BaSr₂Mg₂In₂ (112̄0) (R3̄m) (7.8 Å film) was studied in DFT (r2SCAN), where its average nearest-neighbor distance equals 3.211 angstrom, its distance between the top and bottom atomic planes of the slab equals 6.357 angstrom and its shortest interatomic distance equals 2.926 angstrom.